According to PET-MAD (a learned potential), Ge hopping along O-Sn(for Si⁴⁺)-O at a rough Si(001)/SiO2 interface (around 12: Si-O-Si 132° and 131°) has a formation energy relative to the atom in crystalline Si of 0.833 eV and an energy change in the hop of 1.05 eV.

According to PET-MAD (a learned potential), the O→O hop of B across Si⁴⁺ at the (111) Si/SiO2 interface (model A, site 1, θ(Si–O–Si) = 117°, 117°) has a formation energy relative to the atom in crystalline Si of 3.60 eV and an energy change in the hop of -1.90 eV.

At the r2SCAN-D4 (PySCF) level, the departure of HCOF from F3Si-OCHF2 shows a barrier of 1.032 eV and a reaction energy of -0.200 eV.

According to PET-MAD (a learned potential, unrelaxed), Se for Si in the film (site 2, with 5 Ti and 2 Si as neighbours) at a contact of amorphous Ti0.50Si0.50 on Si, wide sample 4 has a segregation energy from the bulk of -1.41 eV.

At the OrbMol (a learned potential, on PBE0 structures) level, H3Ge–OH bond insertion by AlF shows a binding energy of the complex of 48.71 kJ/mol, an insertion barrier of 10.00 kJ/mol and a reaction energy of -184.97 kJ/mol.

At the PET-MAD (a learned potential) level, a Σ11(113) grain boundary in Ir with H in hole 2 and F for its roomy atom and B for its tight atom, in a 2-fold cell shows a segregation energy per defect of -0.62 eV, a boundary energy of -0.761 J/m² and an excess volume of 1.33 Å.

According to PET-MAD (a learned potential, unrelaxed), Sb for Si in the film (site 1, with 2 Ti and 3 Si as neighbours) at a contact of amorphous Ti0.33Si0.67 on Si, sample 2 has a segregation energy from the bulk of -0.903 eV.

At the r2SCAN meta-GGA level, the As-for-Si substitution at plane 5, site 1 (4-fold coordinated by Si) in wide sample 1 of the a-Ti0.50Si0.50-on-Si contact shows a volume added by the dopant of -0.201 Å³, an energy left once the dopant is taken out of -8e-05 eV and a volume change left once the dopant is taken out, in size of 0.15 Å³.

At the the mean of r2SCAN and BEEF-vdW level, O/Ir/Ru/Ir(111) at -3.8% strain shows a O adsorption energy at 1/4 ML of -1.24 eV, a O adsorption energy from 1/4 to 1/2 ML of -0.856 eV, a change in work function at 1/4 ML of 0.39 eV, a upright O vibration at 1/4 ML of 516 cm⁻¹ and an energy of swapping the top two layers under oxygen of -0.22 eV/atom.

According to PET-MAD (a learned potential), S migration along Si²⁺-O-Si⁴⁺ at the Si(001)/SiO2 interface (model A, across site 15, Si-O-Si angle 142°) has a formation energy relative to the atom in crystalline Si of 1.71 eV and an energy change in the hop of 0.422 eV.

According to PET-MAD (a learned potential, unrelaxed), the P_Ge substitutional defect with 2 Ti, 3 Ge and 1 Si neighbours in the a-Ti0.33(Si,Ge)0.67 contact layer on Si0.5Ge0.5 (site 4 of sample 4) has a segregation energy from the bulk of -0.104 eV.

At the r2SCAN (VASP, on a learned potential's structure, coarse mesh) level, a (11-23) grain boundary in Ru, second form, with its roomy atom taken out shows a segregation energy per defect of -0.515 eV and a boundary energy of 3.41 J/m².

At the r2SCAN (VASP, relaxed) level, substitutional S on Si site 23, coordinated by 7 Ti, 1 Ge and 1 Si, in the amorphous layer at the Ti0.50(Si,Ge)0.50/Si0.5Ge0.5 interface (wide sample 3) shows a segregation energy from the bulk of -2.80 eV, a shift of the electron barrier of 0.00273 eV and a volume added by the dopant of 0.425 Å³.

At the r2SCAN (our DFT code, relaxing) level, a Σ17(410) grain boundary in Cu with substitutional S at the tight site shows a segregation energy per defect of -0.98 eV, a boundary energy of 0.409 J/m², an excess volume of 0.820 Å and a specific resistance of 0.6424 fΩ m².

At the LDA (SIESTA, unrelaxed, basis: double-ζ polarised) level, a Σ5(210) grain boundary in Ir shows a specific resistance of 0.4552 fΩ m².

According to PET-MAD (a learned potential), Zn diffusion along Si⁴⁺–O–Si⁴⁺ in a-SiO2 (model B, crossing 44, ∠Si–O–Si = 151°) at strain ε = +10.0% has an energy change in the hop of 0.594 eV and a migration barrier of 2.31 eV.

According to PET-MAD (a learned potential), the O-Al-O migration pathway of Ga at the Si(110)–SiO2 boundary with Al in place of Si⁴⁺ (structural model C, 133° and 155° Si-O-Si angles around site 9) has an energy change in the hop of 3.03 eV and a migration barrier of 3.85 eV.

At the the mean of r2SCAN and BEEF-vdW level, O2 on 1/2 ML O/Nb(110) under -2% lattice strain shows a O2 dissociation barrier of 0.00 eV, a O2 dissociative adsorption energy of -8.32 eV and a work function before O2 arrives of 5.19 eV.

According to PET-MAD (a learned potential), O adsorbed on monolayer Ni on Zn/Pd(111) under -4% strain has a O adsorption energy at 1/4 ML of -3.81 eV, a O adsorption energy from 1/4 to 1/2 ML of -3.02 eV, a O adsorption energy from 1/2 to 1 ML of -1.47 eV and a upright O vibration at 1/4 ML of 472 cm⁻¹.

According to r2SCAN meta-GGA, As substituting for Ge in plane 1 (site 2, 2 Ge and 2 Si neighbors) at the a-Ti0.50(Si,Ge)0.50/Si0.5Ge0.5 interface, sample 7 has a volume added by the dopant of 0.715 Å³, an energy left once the dopant is taken out of 5e-05 eV and a volume change left once the dopant is taken out, in size of 0.14 Å³.

At the a tunnelling model on r2SCAN (VASP, relaxed) level, Sn substituting for Si in plane 4 (site 1, 4 Si neighbors) at the a-Zr0.50Si0.50/Si interface, sample 2 shows a log10 of the contact resistivity in Ω cm² of -9.16.

At the PET-MAD (a learned potential) level, Ge hopping along Si³⁺-O-Ge(for Si⁴⁺) at a Si(110)/SiO2 interface, model C (across 13: Si-O-Si 136°) at -6.0% strain shows a formation energy relative to the atom in crystalline Si of 3.66 eV and an energy change in the hop of -1.60 eV.

At the HSE06 with spin–orbit coupling level, the Ga-for-Si substitution in layer 3 of a-Ti0.33(Si,Ge)0.67/Si0.5Ge0.5 interface sample 3 (site 1, NN: 1 Ge + 3 Si) shows a segregation energy from the bulk of 0.00250 eV and a shift of the electron barrier of 0.709 eV.

According to PET-MAD (a learned potential, unrelaxed), Se for Ge in the film (site 1, with 3 Ti and 3 Ge as neighbours) at a contact of amorphous Ti0.50(Si,Ge)0.50 on Si0.5Ge0.5, sample 2 has a segregation energy from the bulk of -2.00 eV.

According to r2SCAN (VASP, relaxed), In substituting for Si in plane 2 (site 1, 4 Si neighbors) at the a-Ti0.50Si0.50/Si interface, sample 12 has a segregation energy from the bulk of -0.735 eV, a shift of the electron barrier of 0.0611 eV and a volume added by the dopant of -1.74 Å³.

At the HSE06 hybrid DFT level, the H jump along Si(0)–Ge–CH2 with Ge in place of Si(II) and CH2 in place of O at the SiO2/Si(110) interface (model H, entry 20, d(Si–Si) = 2.40 Å, θ(Si–O–Si) = 129°, strain ε = +3.0%) shows an energy change in the hop of -0.276 eV and a migration barrier of 1.66 eV.

At the r2SCAN meta-GGA level, a Σ11(332) grain boundary in Mo with S for its roomy atom and S for its tight atom shows a segregation energy per defect of -1.84 eV, an excess volume of 1.54 Å and a specific resistance of 1.759 fΩ m².

At the PET-MAD (a learned potential) level, a Ru (10-13) grain boundary with F at interstitial site 1 and substitutional Si at the tight site shows a segregation energy per defect of -0.603 eV, a boundary energy of -0.245 J/m² and an excess volume of 1.01 Å.

At the HSE06 hybrid DFT level, the As diffusion step along Si(0)–Si(II)–O at the model A (110) Si–SiO2 interface strained by +2.1% (entry 40, 2.33 Å Si–Si bond, 145° Si–O–Si angle, total charge +1) shows an energy change in the hop of 1.09 eV and a migration barrier of 2.14 eV.

According to a tunnelling model on r2SCAN (VASP, relaxed), S substituting for Si in plane 2 (site 1, 4 Si neighbors) at the a-Ti0.50Si0.50/Si interface, sample 23 has a log10 of the contact resistivity in Ω cm² of -9.42.

According to BEEF-vdW (VASP), O on Hf(0001) under +1% strain has a O adsorption energy at 1/4 ML of -5.95 eV, a O adsorption energy from 1/4 to 1/2 ML of -5.81 eV, a O adsorption energy from 1/2 to 1 ML of -5.30 eV, a change in work function at 1/4 ML of -0.13 eV and a upright O vibration at 1/4 ML of 424 cm⁻¹.

At the r2SCAN (CP2K, on a learned potential's structure) level, the Si diffusion hop via O-Sn-O, with Sn on the Si⁴⁺ site, in SiO2/Si(110) interface model D (around site 18, ∠Si-O-Si = 130° and 127°) shows a formation energy relative to the atom in crystalline Si of 1.77 eV and an energy change in the hop of 0.255 eV.